At the rev-vdW-DF2 level, NH3 on (CH3)3CN/Mo(321) at a precoverage of 3.0 (CH3)3CN/nm² (in-plane cell area 1.67 nm²) (remark: the layer rearranges into a lower form than its reference; the search may have missed a lower arrangement of the layer) shows a smallest bond length between N of the adsorbate and Mo of the surface of 2.32 angstrom and a r_max(N–H), adsorbate-internal bonds of 1.03 angstrom.